First-principles data

Within r2SCAN+rVV10, Ba3TiAs4 in #62 is found to have a conduction-band effective mass along b of 0.44 m_0, an electron m* (∥ a) of 1.8 m_0 and a conduction-band effective mass along c of 11 m_0.
Within r2SCAN+U, La3UO7 in #63 is found to have a c-axis hole effective mass of 14 m_0.
Within r2SCAN+rVV10, Ba2NiCu2 in #166 is found to have a bulk resistivity times mean free path along the axis where the product is largest of 26.1 ×10⁻¹⁶ Ω m².
Within DFT-r2SCAN, IrPd2Pt9 in P4/mmm is found to have a zz component of the Pd electric-field-gradient tensor in its principal axis system of -0.46 ×10²¹ V/m², an asymmetry parameter of the electric field gradient at Pd of 0.00, a modulus of the palladium nuclear quadrupole coupling e²Qq/h of 7.36 MHz and a highest ν_NQR(Pd) of 2.21 MHz.
Within DFT-r2SCAN, NiRhGaAl in #47 is found to have a width of the hyperbolic region of 0.00 eV and an interband ε2 averaged over 800–2500 nm of 17.
Within DFT-r2SCAN, NiPt6Al in #69 is found to have a Js of 0.20 T and a DOS spin polarization at EF of -23 %.
Within DFT-HSE06, Ra3CaSn2O6 in #164 is found to have a calculated direct band gap of 2.82 eV, a bandgap calculated with spin–orbit coupling (SOC) of 2.51 eV and a calculated minimum vertical band gap in the presence of SOC of 2.80 eV.
Within r2SCAN+rVV10, C13H14BrNO4 in C2 is found to have a hole mass along the b-axis of 14 m_0 and a c-axis hole effective mass of 18 m_0.
Within r2SCAN + spin-orbit coupling, Cu5PSe4Cl2 in #38 is found to have a spin splitting ΔEVB of 8 meV, a valence-band spin-splitting coefficient α of 0.08 eV Å, a spin splitting ΔCB of 0.00 meV and a spin-splitting strength α in the conduction band of 0.06 eV Å.
Within DFT-r2SCAN, FeNi9Pt2 in P4/mmm is found to have a Fe magnetic moment of 3.16 Bohr magnetons and a Pt magnetic moment of 0.31 Bohr magnetons.
Within DFT-r2SCAN, La2CoIr4P3 in #115 is found to have a D(EF) with spin-orbit interaction of 0.44 per eV per atom and an E_coh (SOC) of 5.75 eV atom⁻¹.
Within DFT-r2SCAN, BaBi2B4O10 in #14 is found to have a formation energy relative to the convex hull of 0.0 meV per atom, an E_coh per atom of 5.91 eV atom⁻¹, a mass density of 6.37 g/cm^3 and a heat of formation with spin-orbit effects included of -2.334 eV atom⁻¹.
C4N4S4Cl2 in Pbca was studied in r2SCAN+rVV10, where its hole mass along the b-axis equals 1.2 m_0, its c-axis hole effective mass equals 1.7 m_0 and its effective hole mass parallel to a equals 6.2 m_0.
MgRuZn2 in #123 was studied in DFT-r2SCAN, where its Ru magnetic moment equals 0.44 Bohr magnetons.
Sr2SiO4 (strontium orthosilicate) in #11 was studied in DFT-r2SCAN, where its formation energy relative to the convex hull equals 72 meV per atom, its E_coh per atom equals 6.03 eV atom⁻¹ and its mass density equals 4.28 g/cm^3. Experimentally, Sr2SiO4 (orthorhombic, Pnma) has a density of 4.506 g/cm³.
ScMg5Ag6 in Immm was studied in DFT-r2SCAN, where its CIELAB lightness equals 89, its CIELAB red-green coordinate a* equals -1, its b* (CIELAB color) equals 0.00 and its C* equals 1.
Within r2SCAN+rVV10, Na2SrAg2Sb2 in #166 is found to have an in-plane (ab) electron effective mass of 0.40 m_0 and a conduction-band effective mass along c of 0.24 m_0.
Within DFT-r2SCAN, Li3Mn2PuSe6 in #12 is found to have a Mn–Se nearest-neighbor distance of 2.63 angstrom, a Li–Se nearest-neighbor distance of 2.69 angstrom and a Pu–Se nearest-neighbor distance of 2.81 angstrom.
Na4LiVCl8 in #65 was studied in r2SCAN+U shifted to the HSE06 gap, where its direct absorption edge (α = 1 μm⁻¹) equals 3.95 eV, its calculated offset of the absorption onset above the band gap equals 0.89 eV, its direct absorption edge (α = 10 μm⁻¹) equals 4.01 eV, its direct absorption coefficient at 589 nm equals 0.00 per μm and its ideal solar cell efficiency for a 0.5 μm thick absorber with direct absorption only equals 0.1 %.
Within DFT-r2SCAN, Y4MgRh3O12 in P-1 is found to have a Js of 0.051 T and a DOS spin polarization at EF of -94 %.
Ca4Sb2S in #139 was studied in r2SCAN+rVV10, where its modulus of the sulfur nuclear quadrupole coupling e²Qq/h equals 7.27 MHz and its highest ν_NQR(S) equals 3.63 MHz.
Cs6SrI8 in #148 was studied in r2SCAN+rVV10, where its zz component of the Cs electric-field-gradient tensor in its principal axis system equals 2.48 ×10²¹ V/m², its asymmetry parameter of the electric field gradient at Cs equals 0.71, its modulus of the cesium nuclear quadrupole coupling e²Qq/h equals 0.206 MHz, its highest ν_NQR(Cs) equals 0.042 MHz, its zz component of the Sr electric-field-gradient tensor in its principal axis system equals 0.37 ×10²¹ V/m² and its asymmetry parameter of the electric field gradient at Sr equals 0.00.
SrAgScTe3 in #62 was studied in r2SCAN+rVV10, where its me* equals 0.84 m_0.
Within DFT-r2SCAN, Pd4Au3 in #12 is found to have a bulk resistivity times mean free path along the axis where the product is largest of 13.6 ×10⁻¹⁶ Ω m².